Simulation summary

When the reaction NH2* → NH* + H* (decomposition of an adsorbed fragment; the group's H moves to a surface Si atom that is two bonds from its site, and its N atom bonds to a surface Si atom that is bonded to its site) at the two atoms of one dimer (Si-NH2 and Si-H) on otherwise clean Si(001)-2×1 (2.36 nm² cell) is calculated with r2SCAN+rVV10, the zero-point correction to the reaction energy is -0.08 eV.
When the etch step (*Ge)2(*GeF)GeF + F(g) → (*Ge)(*GeF)GeF2 + *Ge• (F• breaking the Ge-Ge back bond) on Ge(100)-(2×1):F with one F on each dimer atom (1.28 nm² slab cell) is calculated with r2SCAN+rVV10 (remark: a structure isn't fully relaxed; its electronic state is in doubt), the zero-point correction to the reaction energy (from the separated reactants to the product) is 0.04 eV.
When the reaction Cl* + H* → HCl(g) (recombinative desorption) at two top atoms that face each other across a trough (Ga-Cl and As-H) on otherwise bare GaAs(110) (in-plane supercell area 1.35 nm²) is calculated with r2SCAN+rVV10, the zero-point correction to the reaction energy (to the separated products) is -0.05 eV.
When the ligand transfer Cl* + Al(CH3)3 → CH3* + AlCl(CH3)2, which hands CH3 to a top Cu atom (originally bonded to 3 Cl) on CuCl(110) (1.60 nm² cell) is calculated with r2SCAN+rVV10 (remark: the product has a lower form; the whole slab distorted, so it may not be the real surface), the zero-point correction to the reaction energy (from the separated reactants to the separated products) is 0.03 eV.
We ran r2SCAN+rVV10 on the reaction O-H* + O-Zr(NEt2)3* → (O)2Zr(NEt2)2* + HNEt2 (later ligand exchange; following O-H* + Zr(NEt2)4 → O-Zr(NEt2)3* + HNEt2; the grafted Zr is bonded to two O of the surface) on hydroxylated ZrO2(-111) of the monoclinic phase, with 4.5 bridging OH groups per nm² (A_cell = 1.33 nm²) (remark: other bonds change too) and found that its zero-point correction to the reaction energy (to the separated products) is 0.02 eV.
When the reaction ZnEt2 → ZnEt* + Et* (dissociative adsorption) on unpassivated Pd(111) surface (in-plane supercell area 1.05 nm²) is calculated with r2SCAN+rVV10 (remark: r2SCAN+rVV10's magnetism here may be an artefact), the zero-point correction to the reaction energy (from the separated reactants to the product) is 0.00 eV.
We ran r2SCAN+rVV10 on the reaction O-H* + Ni(iPr-amd)2 → O-Ni(iPr-amd)* + HiPr-amd (first ligand exchange; iPr-amd = N,N'-diisopropylacetamidinato) on monoclinic HfO2(-111) ALD starting surface with 2.3 terminal hydroxyls and 2.3 bridging hydroxyls (OH) per nm² (in-plane supercell area 1.31 nm²) and found that its zero-point correction to the reaction energy (from the separated reactants to the separated products) is 0.06 eV.
When the etch step F2(g) → F (on 1 O and 2 Ti) + F (on 1 Ti), with the surface's Ti-O parted (F2 breaking its F-F bond) on bare anatase TiO2(001) (1.28 nm² cell) is calculated with r2SCAN+rVV10 (remark: the surface is metastable, as it has a lower form), the zero-point correction to the reaction energy (from the separated reactants to the product) is 0.05 eV.
When the etch step (*N)(*O)2Si(NH2) + HF(g) + H2O(g) → (*O)2SiF(NH2) + *NH + H2O(g) (HF breaking the Si-N back bond, with H2O as the proton's relay) on amorphous Si2N2O with 1.7 NH2, 3.4 OH and 3.4 NH per nm² (at the Si that starts bonded to O at 1.63, O at 1.64, N at 1.71 and N at 1.72 Å, whose 1.72 Å bond breaks, 1.18 nm² cell) is calculated with r2SCAN+rVV10 (remark: its edge-sharing tetrahedra may be unusually reactive; one patch of a glass that a learned potential made; one site of one small amorphous model; the surface is metastable, as it has a lower form), the zero-point correction to the reaction energy (from the separated reactants to the separated products) is 0.16 eV.
We ran r2SCAN+rVV10 on the reaction Si-C + HBr → Si-Br + H-C of one molecule with one Si-C bond in H-free a-SiO_xC_y with 9 at.% C (cell composition Si42C10O64) (at a representative 1.89 Å Si–C bond, with the attacked Si coordinated by 3 O and 1 C, and the leaving C by 4 Si at 107°, 114° and 117° to that bond) (remark: the glass is a bond-switching model; the molecule splits at another bond first) and found that its zero-point correction to the reaction energy (from the free gas and the empty glass) is 0.16 eV.
When the reaction H2 → H* + H* (dissociative adsorption) on unpassivated Nb(110) surface (in-plane supercell area 1.23 nm²) is calculated with r2SCAN+rVV10, the zero-point correction to the reaction energy (from the separated reactants to the product) is 0.09 eV.
We ran r2SCAN+rVV10 on the reaction Si2H6 → SiH3* + SiH3* (dissociative adsorption) on bare Pt(111) (1.07 nm² cell) (remark: its electronic state is in doubt; other bonds change too) and found that its zero-point correction to the reaction energy (from the separated reactants to the product) is -0.14 eV.
When the reaction Zn(C2H5)2(g) → ZnC2H5* + C2H5* (dissociative adsorption; ZnC2H5 goes to the N rest atom and C2H5 to the Ga adatom) at an adatom and the nearest rest atom (bare Ga and bare N) on clean GaN(000-1) surface with gallium adatoms in a (2×2) arrangement (in-plane supercell area 1.05 nm²) is calculated with r2SCAN+rVV10, the zero-point correction to the reaction energy (from the separated reactants to the product) is 0.04 eV.
When the reaction Hf-O + HBr → Hf-Br + H-O of one molecule with one Hf-O bond in HfAl2O5 with an amorphous structure (local geometry of one site picked for low-energy transition and final states: 2.04 Å bond from the attacked Hf (7 O ligands) to the leaving O (bound to 3 Hf, angles to the bond 99° and 111°)) is calculated with r2SCAN+rVV10 (remark: a learned potential made the glass; other bonds change too; the molecule falls apart with no barrier), the zero-point correction to the reaction energy (from the free gas and the empty glass) is 0.18 eV.
We ran r2SCAN+rVV10 on the etch step ClF3(g) → ClF (on 1 O) + 2 F (each on 1 W) (ClF3 breaking its Cl-F bond) on pristine monoclinic WO3(001) (1.08 nm² slab cell) and found that its zero-point correction to the reaction energy (from the separated reactants to the product) is 0.04 eV.
We ran r2SCAN+rVV10 on the reaction SiH2(g) → SiH2* (addition to dangling bonds; one Si atom bonds to the bare site) at a bare C atom on otherwise H-passivated C(110) diamond surface (H on an adjacent C, 1.07 nm² surface cell) (remark: a structure isn't fully relaxed) and found that its zero-point correction to the reaction energy (from the separated reactants to the product) is 0.16 eV.
When the reaction AsH2C(CH3)3(g) → AsHC(CH3)3* + H* (dissociative adsorption) at the two atoms of one dimer (bare As and bare As) on adsorbate-free c(4×4)β AlAs(001) (central member of a block of dimers, supercell area 1.28 nm²) is calculated with r2SCAN+rVV10 (remark: other bonds change too), the zero-point correction to the reaction energy (from the separated reactants to the product) is -0.01 eV.
When the etch step *NiI + *I → NiI2(g) (the Ni is an adatom, and takes I from the terrace) on Ni(111) with 1.2×10¹⁴ I/cm² on its terrace (0.83 nm² slab cell) is calculated with r2SCAN+rVV10 (remark: the open-shell product is less sure), the zero-point correction to the reaction energy (to the separated products) is -0.02 eV.
We ran r2SCAN+rVV10 on the etch step (*O)2HfF2 + HF(g) + H2O(g) → (*O)HfF3 + *OH + H2O(g) (HF breaking the Hf-O back bond, with H2O as the proton's relay; once the site has reacted with 1 HF; Hf in place of the reacting Si atom; the site also has a dative bond to *OH) on α-cristobalite SiO2(101) slab terminated by 4.9 single Si–OH groups per nm² of surface (A_cell = 1.63 nm²) (remark: the path runs on past a lower adduct) and found that its zero-point correction to the reaction energy (from the separated reactants to the separated products) is 0.11 eV.
When the reaction Ge-Se + NH3 → Ge-NH2 + H-Se of one molecule with one Ge-Se bond in amorphous GeSe (at one 2.4 Å bond picked as typical, with the attacked Ge bonded to 4 Se, and the leaving Se to 2 Ge at an angle of 98° to the bond) is calculated with r2SCAN+rVV10 (remark: a learned potential made the glass), the zero-point correction to the reaction energy (from the free gas and the empty glass) is -0.03 eV.
We ran r2SCAN+rVV10 on the etch step (*Si)GeH3 + H(g) → *Si• + GeH4(g) (H• breaking the last Ge-Si back bond, from the Ge side; once the site has reacted with 2 H2) on (2×1)-reconstructed Si0.5Ge0.5(100) surface with each dimer atom terminated by one hydrogen atom (Ge centre, initial bonds to H/H/H/Si of 1.53/1.53/1.54/2.40 Å, 2.40 Å bond ruptured, surface supercell of 1.22 nm²) (remark: may include the relief of strain in an etched pit; one random arrangement of the alloy) and found that its zero-point correction to the reaction energy (from the separated reactants to the separated products) is 0.15 eV.
When the reaction Hf-O + CH3OH → Hf-OCH3 + H-O of one molecule with one Hf-O bond in HfSiO4 with an amorphous structure (single site chosen for low TS energy, bond length: 1.98 Å, attacked Hf coordination: 6 O, leaving O coordination: 1 Si + 1 Hf, bond angle at that O: 142°) is calculated with r2SCAN+rVV10 (remark: a learned potential made the glass; other bonds change too; the attacked bond doesn't fully break), the zero-point correction to the reaction energy (from the free gas and the empty glass) is 0.09 eV.
We ran r2SCAN+rVV10 on the reaction Na-O + HF → Na-F + H-O of one molecule with one Na-O bond in Na2Si2O5 with an amorphous structure (a single bond of length 2.55 Å selected for low TS energy, target Na bound to 5 O, departing O bound to 1 Si plus 3 Na at 84°, 89° and 161° from the bond) (remark: a learned potential made the glass; other bonds change too; the molecule falls apart with no barrier; the attacked bond doesn't fully break) and found that its zero-point correction to the reaction energy (from the free gas and the empty glass) is 0.09 eV.
We ran r2SCAN+rVV10 on the etch step (*Si)3CH + I(g) → (*Si)3C• + HI(g) (I• taking H) on 4H-SiC(000-1) surface terminated by one H on every topmost C atom (0.98 nm² slab cell) (remark: on the hexagonally stacked one of this polytype's two terraces; without the halogen atom's spin-orbit coupling) and found that its zero-point correction to the reaction energy (from the separated reactants to the separated products) is -0.15 eV.